Computed values

| formula | space group | case | functional | ΔE_mix [meV per atom] | regular-solution interaction parameter [eV per shared site] | total spin moment per atom [μ_B/atom] | D_calc [g/cm3] | (V − V_Vegard)/V_Vegard [%] |
|---|---|---|---|---|---|---|---|---|
| Gd0.75Y0.25VO4 | I4_1/amd | random-alloy phase | r²SCAN | 0.4 | 0.014 | 0.00 | 5.18 | 0.0 |